First-principles data

Bi4 Ti1 (C2/c), hafnium at the titanium position (Hf_{Ti}), 1 in 6 / BLYP (remark: doubtful: it includes the strain energy of another functional's geometry) / ΔE_sub: 0.14 eV
Hf1 Mg1 N2 (R3̄m) / DFT-PBEsol / formation enthalpy: -1.63 eV/atom